GGA-PBE run on HfGeSi2O8 (Pmmm) finished: average electron effective mass = 0.41 mₑ
LDA run on CdCl2-type CoCl2 (R-3m), sheet, 2 layers finished: cleaving energy = 0.24 J/m^2
GGA-PBE run on trigonal Ti3Pt3GeSi2 (P3), Hf incorporated on the Ti sublattice, 1 in 9 finished: calculated gap between the highest occupied and lowest unoccupied levels = 0.000 eV
vdW-DF-cx run on orthorhombic ordered Ge0.5Si0.5O2 (110) surface (C222_1), 15.0 Å film (remark: doubtful: it includes the strain energy of another functional's geometry) finished: surface formation energy = 1.18 J/m^2
GGA-PBE run on ZrGa2-type TiAl2 (010) surface, 18.2 Å film finished: surface formation energy = 1.56 J/m^2
GGA-PBEsol run on α-TiO (C2/m) finished: minimum interatomic distance = 1.971 Å
HSE06@PBE run on InAlCTe (R3m), (11-20) surface, 3.9 Å film finished: electron affinity = 3.36 eV
GGA-PBE run on orthorhombic ordered Si0.5Ge0.5 (100) surface (Pmma), 7.9 Å film, hydrogen-capped finished: calculated minimum direct energy gap = 1.295 eV
GGA-PBE run on trigonal GaAlAsSb (11-20) surface (P3m1), 8.3 Å film finished: electron affinity = 3.96 eV
GGA-PBE run on zinc-blende CdTe (F-43m), Cl substituting for Te, 1 in 16 finished: substitutional energy = 0.24 eV
LDA run on Au2ZnSiO4 (P-3m1), N substituting for O (3-fold site), 25% N (remark: doubtful) finished: average DOS within approximately ±0.4 eV of the Fermi level = 0.386 states/eV per atom
WC run on Ge2SeTe (Cm), (010) surface, 10.1 Å film finished: VBM depth below vacuum = 4.91 eV
GGA-PBE run on tetragonal Mn2CoAu (110) surface (P4/mmm), 8.4 Å film (remark: not the ground state) finished: work function = 4.53 eV
GGA-PBEsol run on cubic Na2PtH6 (110) surface (Fm-3m), 10.2 Å film finished: calculated VBM–CBM gap = 3.54 eV
GGA-PBE run on alpha-CsHF2, neutral vacant H site, 32-atom cell, from the pure elements finished: defect formation enthalpy ΔHf = 3.56 eV
SCAN run on tetragonal Hf4TaC5 (I4/m) (remark: doubtful: it includes the strain energy of another functional's geometry) finished: ΔEf = -1.03 eV atom⁻¹
WC run on rhombohedral Li2TaNbO6 (R3), neutral vacant Ta site, 40-atom cell finished: calculated max. energy gap near EF = 1.986 eV, calculated gap between the highest occupied and lowest unoccupied levels = 0.000 eV
rSCAN run on NbSi3C4 (P3m1), neutral Li interstitial, 32-atom cell finished: average DOS within approximately ±0.4 eV of the Fermi level = 0.279 states/eV per atom
GGA-PBEsol run on rhombohedral CoNi (10-10) surface (R-3m), 3.5 Å film finished: mean nearest-neighbour distance = 2.349 Å, distance between the top and bottom atomic planes of the slab = 2.628 Å, minimum interatomic distance = 2.302 Å
GGA-PBE run on monoclinic SnGeSi10 (Cm) finished: average electron effective mass = 0.27 mₑ
GGA-PBE run on hexagonal Hf5ZrN6 (P-6m2) finished: average DOS within approximately ±0.4 eV of the Fermi level = 0.236 states/eV per atom
r²SCAN run on BaCaW2O8 (I-4) finished: a = 5.469 Å, c-axis lattice parameter = 11.99 Å
GGA-PBE run on MnP-type PdSn (010) surface, 8.0 Å film finished: average DOS within approximately ±0.2 eV of the Fermi level = 0.453 states/eV per atom
PET-OMat-S (machine-learned potential) run on orthorhombic NiCuZn2 (Pmmm) finished: ΔEf = -0.17 eV atom⁻¹